{"compound": "InGa2Al2N5", "space_group": "I4mm", "system": "neutral Al_Ga (6-fold site), 50 atoms per supercell", "method": "PBEsol", "computed max. energy gap near E_F [eV]": 0.458, "computed occupied-unoccupied gap [eV]": 0.458}
{"compound": "(11-20) LiBaP surface", "space_group": "P63/mmc", "system": "film thickness 4.5 Å", "method": "vdW-DF3-opt2", "remark": "doubtful: the gap is so narrow that the bands may be crossed or inverted", "computed minimum direct band gap [eV]": 0.118}
{"compound": "cubic TiAl3", "system": "Pb_Ti, 25% Pb substitution", "method": "r2SCAN", "DOS within ~0.4 eV of E_F [states/eV per atom]": 0.450}
{"compound": "CaRu4Sn6", "space_group": "I-42m", "system": "Ga_Sn (site 1 of 2), on 1 of 18 sublattice sites", "method": "HISS", "DOS within ~0.4 eV of E_F [states/eV per atom]": 0.436}
{"compound": "La3NOS2", "space_group": "C2/m", "method": "r2SCAN", "lattice constant a [Å]": 15.88, "length of lattice vector b [Å]": 4.091, "cell parameter along the c axis [Å]": 10.06}
{"compound": "(010) Hg2Zn3Se3Te2 surface", "space_group": "Cm", "system": "film thickness 4.2 Å", "method": "HSE06", "computed minimum direct band gap [eV]": 2.575}
{"compound": "Hg7Se2Te5", "space_group": "P1", "method": "HSEsol+SOC", "computed occupied-unoccupied gap [eV]": 0.054}
{"compound": "A15 Nb3Ir", "system": "Fe_Ir, on 1 of 8 sublattice sites", "method": "r2SCAN", "DOS within ~0.4 eV of E_F [states/eV per atom]": 0.683}